{"formula": "tetragonal VRe7", "sg": "P4/mmm, No. 123", "xc": "HSE12", "electronic density of states near the Fermi level (within about 0.2 eV) [states/eV per atom]": 0.506}
{"formula": "SrZnSi", "sg": "P-6m2", "xc": "MACE-MPA-0 (machine-learned potential)", "G_Hill [GPa]": 33.11, "aggregate Young's modulus Y (VRH) [GPa]": 79.70, "C11 [GPa]": 106.2, "C12 [GPa]": 23.41, "C13 [GPa]": 18.42, "C33 [GPa]": 76.36}
{"formula": "tetragonal ZrPd2In", "sg": "P4/mmm, No. 123", "xc": "MACE-MPA-0 (machine-learned potential)", "cell volume per atom [Å³/atom]": 18.7}
{"formula": "monoclinic Mg2Pd5Ag3Au2", "sg": "Cm, No. 8", "case": "at 5 GPa", "xc": "optB88-vdW", "electronic density of states near the Fermi level (within about 0.4 eV) [states/eV per atom]": 0.351}
{"formula": "tetragonal Hg2ZnSTe2", "sg": "I-4m2, No. 119", "xc": "r2SCAN", "C44 [GPa]": 22.79, "ν (Hill average)": 0.342, "longitudinal sound velocity vl (polycrystalline) [km s⁻¹]": 3.190, "polycrystalline transverse sound velocity [km s⁻¹]": 1.562, "Debye temperature (elastic) [K]": 168.3}
{"formula": "Cu2In2SnSb", "sg": "R3m", "xc": "r2SCAN", "calculated bandgap [eV]": 0.00}
{"formula": "tetragonal SmMnGe", "sg": "P4/nmm, No. 129", "xc": "PET-OMat-S (machine-learned potential)", "G_Hill [GPa]": 42.13, "aggregate Young's modulus Y (VRH) [GPa]": 106.3, "C11 [GPa]": 122.8, "C12 [GPa]": 52.97, "C13 [GPa]": 53.11, "C33 [GPa]": 106.0}
{"formula": "4H(b)-TaSe2", "xc": "rev-vdW-DF2", "electronic density of states near the Fermi level (within about 0.4 eV) [states/eV per atom]": 0.555}
{"formula": "tetragonal CaMgZnSi2", "sg": "I-4m2, No. 119", "xc": "r2SCAN", "bulk elastic modulus [GPa]": 66}
{"formula": "hexagonal Ba3SrTa2O9", "sg": "P63/m, No. 176", "case": "at 9 GPa", "xc": "HSE06", "relative volume change [%]": -7.967}
{"formula": "tetragonal URh2Si2", "sg": "I4/mmm, No. 139", "case": "+2.4% biaxial strain in the (110) plane", "xc": "PBEsol", "net magnetic moment μ [μB/atom]": 0.00}
{"formula": "trigonal Sn2As2Te5", "sg": "P-3m1, No. 164", "xc": "LDA", "calculated minimum direct band gap [eV]": 0.207}
{"formula": "orthorhombic V3Al", "sg": "Cmcm, No. 63", "xc": "HSE06", "cell volume per atom [Å³/atom]": 13.5}
{"formula": "trigonal TaNbSi3C5", "sg": "P3m1, No. 156", "case": "-2% uniaxial strain along [1-100]", "xc": "r2SCAN", "electronic density of states near the Fermi level (within about 0.2 eV) [states/eV per atom]": 0.324, "strain energy per atom [meV atom⁻¹]": 5.703, "uniaxial stress σ (positive in tension) [GPa]": -7.491}
{"formula": "orthorhombic TiCr2NbO8", "sg": "C222, No. 21", "xc": "AM05", "net magnetic moment μ [μB/atom]": 0.42}
{"formula": "tetragonal Ba4MgO5", "sg": "I4/m, No. 87", "xc": "MACE-MPA-0 (machine-learned potential)", "cell volume per atom [Å³/atom]": 19.5}
{"formula": "Ni2CoAl4", "sg": "R-3m", "xc": "EAM (force field)", "lowest zone-center optical phonon frequency (negative if imaginary) [cm-1]": 84.48}
{"formula": "orthorhombic K4Li2AlGaP4", "sg": "I222, No. 23", "case": "at 4 GPa", "xc": "PBEsol", "electron effective mass [m_0]": 0.77}
{"formula": "tetragonal Na2ZnSnSe4", "sg": "I-42m, No. 121", "case": "at 1 GPa", "xc": "HSE06", "remark": "doubtful: two programs disagree under PBEsol", "electron effective mass [m_0]": 0.21}
{"formula": "orthorhombic HfZr2CoNi2Al3", "sg": "Amm2, No. 38", "xc": "HSE06", "calculated bandgap [eV]": 0.00}
{"formula": "hexagonal La12PdAuIn4", "sg": "P-62m, No. 189", "case": "-0.75% biaxial strain in the (0001) plane", "xc": "r2SCAN+SOC", "electronic density of states near the Fermi level (within about 0.4 eV) [states/eV per atom]": 1.165}
{"formula": "monoclinic PbSnSe2", "sg": "P21/m, No. 11", "case": "on the lattice of PbSnS2", "xc": "evGW@r2SCAN", "remark": "doubtful: the gap is so narrow that the bands may be crossed or inverted", "calculated bandgap [eV]": 0.09}
{"formula": "cubic Na2SnCl6", "sg": "Fm-3m, No. 225", "xc": "HSE06@PBE", "calculated bandgap [eV]": 3.67}
{"formula": "orthorhombic Ti3Co5Al4", "sg": "Pmm2, No. 25", "case": "+1.5% biaxial strain in the (010) plane", "xc": "TASK", "remark": "doubtful", "net magnetic moment μ [μB/atom]": 0.16}